Q: What does HSE give for thiospinel Cr2MgS4?
A: The cutoff MFP giving half of the total lattice thermal conductivity at 300 K by the BTE with the HSE06 hybrid functional is 142.2 nm, the fractional four-phonon scattering rate Γ_4/Γ_tot of heat-carrying phonons at 300 K from the HSE06 Boltzmann transport equation (BTE) is 4.4 % and the fraction of bulk lattice thermal conductivity retained at a grain size of 50 nm at 300 K (HSE06) is 31.8 %.

Q: What does HSE give for Ta3NbS6 (space group P6322)?
A: The cutoff MFP giving half of the total lattice thermal conductivity at 300 K by the BTE with the HSE06 hybrid functional is 195.4 nm and the fractional four-phonon scattering rate Γ_4/Γ_tot of heat-carrying phonons at 300 K from the HSE06 Boltzmann transport equation (BTE) is 3.1 %.

Q: What does HSE give for TiZrF6 (space group Fm-3m)?
A: The cutoff MFP giving half of the total lattice thermal conductivity at 300 K by the BTE with the HSE06 hybrid functional is 8.1 nm and the fractional four-phonon scattering rate Γ_4/Γ_tot of heat-carrying phonons at 300 K from the HSE06 Boltzmann transport equation (BTE) is 34.0 %.

Task: estimate the HSE result for RuLaCa2O6 (space group Pc).
Answer: cutoff MFP giving half of the total lattice thermal conductivity at 300 K by the BTE with the HSE06 hybrid functional 24.8 nm and fractional four-phonon scattering rate Γ_4/Γ_tot of heat-carrying phonons at 300 K from the HSE06 Boltzmann transport equation (BTE) 16.3 %

Task: estimate the HSE result for HfGd2O5 (space group Cmcm).
Answer: cutoff MFP giving half of the total lattice thermal conductivity at 300 K by the BTE with the HSE06 hybrid functional 57.0 nm and fractional four-phonon scattering rate Γ_4/Γ_tot of heat-carrying phonons at 300 K from the HSE06 Boltzmann transport equation (BTE) 5.0 %

Task: estimate the HSE result for MnInO3 (space group P63cm).
Answer: cutoff MFP giving half of the total lattice thermal conductivity at 300 K by the BTE with the HSE06 hybrid functional 31.0 nm and fractional four-phonon scattering rate Γ_4/Γ_tot of heat-carrying phonons at 300 K from the HSE06 Boltzmann transport equation (BTE) 11.9 %

Task: estimate the HSE result for Fe3Sr2O8 (space group P-1).
Answer: cutoff MFP giving half of the total lattice thermal conductivity at 300 K by the BTE with the HSE06 hybrid functional 17.2 nm, fractional four-phonon scattering rate Γ_4/Γ_tot of heat-carrying phonons at 300 K from the HSE06 Boltzmann transport equation (BTE) 11.0 % and HSE06 isotope effect P = κ_pure/κ_nat − 1 on the lattice thermal conductivity at 300 K 0.16 %

Task: estimate the HSE result for double perovskite TiZnGd2O6.
Answer: cutoff MFP giving half of the total lattice thermal conductivity at 300 K by the BTE with the HSE06 hybrid functional 36.5 nm and fractional four-phonon scattering rate Γ_4/Γ_tot of heat-carrying phonons at 300 K from the HSE06 Boltzmann transport equation (BTE) 8.7 %

Q: What does HSE give for V3Ca2O8 (space group C2/m)?
A: The cutoff MFP giving half of the total lattice thermal conductivity at 300 K by the BTE with the HSE06 hybrid functional is 26.5 nm and the fractional four-phonon scattering rate Γ_4/Γ_tot of heat-carrying phonons at 300 K from the HSE06 Boltzmann transport equation (BTE) is 6.3 %.

Task: estimate the HSE result for Ni2CdO4 (space group I41/amd).
Answer: cutoff MFP giving half of the total lattice thermal conductivity at 300 K by the BTE with the HSE06 hybrid functional 39.5 nm and 4-phonon to total scattering rate ratio τ_4ph⁻¹/τ_tot⁻¹ for heat-carrying modes at 300 K (HSE06) 4 %

Task: estimate the HSE result for Ni2MgF6 (space group P-31m).
Answer: cutoff MFP giving half of the total lattice thermal conductivity at 300 K by the BTE with the HSE06 hybrid functional 18.3 nm and fractional four-phonon scattering rate Γ_4/Γ_tot of heat-carrying phonons at 300 K from the HSE06 Boltzmann transport equation (BTE) 6.1 %

Q: What does HSE give for V2O3F3 (space group P1)?
A: The cutoff MFP giving half of the total lattice thermal conductivity at 300 K by the BTE with the HSE06 hybrid functional is 5.9 nm and the fractional four-phonon scattering rate Γ_4/Γ_tot of heat-carrying phonons at 300 K from the HSE06 Boltzmann transport equation (BTE) is 19.6 %.